Simulation summary

PBEsol run on Au5Cu4 (I4/mmm), (001) surface, 5.5 Å film finished: theoretical energy band gap = 0.00 eV
HSE06 run on Pb5SnTe6 (C2/m), (010) surface, 13.6 Å film finished: IP = 4.78 eV
LDA run on In2Ga5Sb7 (R3m), neutral V_{Sb} defect (site 1 of 7), 42-site supercell, all Δμ = 0 relative to the elemental phases (remark: doubtful: it includes the strain energy of another functional's geometry) finished: ΔE_f = 3.24 eV
HSE06 run on Heusler ScPd2Pb (110) surface, film thickness 7.0 Å finished: vacuum work function = 4.03 eV
r2SCAN run on Ti4InBiN2 (P-6m2), (11-20) surface, 8.0 Å film finished: nearest-neighbor distance averaged over all atoms = 2.252 Å, film thickness t from the outermost nuclear positions = 7.798 Å, smallest interatomic separation = 1.976 Å
PET-OMat-S (machine-learned potential) run on Ca2Au2PSb (P3m1), (11-20) surface, 8.9 Å film finished: surface formation energy = 0.53 J/m^2
LAK run on YPd5Si (P4/mmm) finished: DOS within ~0.4 eV of E_F = 0.164 states/eV per atom
HSE12s run on KCuSe (P63/mmc), (11-20) surface, 6.2 Å film finished: theoretical E_g^dir = 2.692 eV
MACE-MPA-0 (machine-learned potential) run on IrNiCu4Ag (Cm) finished: formation energy per atom = 0.16 eV per atom
HISS run on Sc2GaSn3 (I41/amd), (001) surface, 7.5 Å film finished: DOS within ~0.2 eV of E_F = 0.708 states/eV per atom
PBEsol run on Sc2Te3 (P-1), Bi_{Te} defect (4-fold site), site fraction 1/18 finished: substitution energy E_sub = 1.80 eV
r²SCAN+SOC run on c-Zr3N4, In_{Zr} defect, site fraction 1/12 finished: substitution energy E_sub = 6.15 eV